Calculated properties

At the HSE06 on r2SCAN geometries level, a Zn atom (bonded to 4 O; 2.57 Å from the defect) at interstitial H (charge -1; as a hydroxyl; nearest metals Zn at 2.4 Å, Zn at 2.5 Å, Zn at 2.6 Å, In at 3.3 Å and Ga at 3.4 Å) in amorphous InGaZnO4 of low density (5.53 g/cm³) (remark: such values missed their lab check; a learned potential made the glass; it may ionize in a larger cell; metals trap two of the electrons, and in HSE06 such forms are almost never as stable as charge +1; includes a lasting rearrangement of the glass) shows a quadrupole coupling C_Q of ⁶⁷Zn of -24.0 MHz.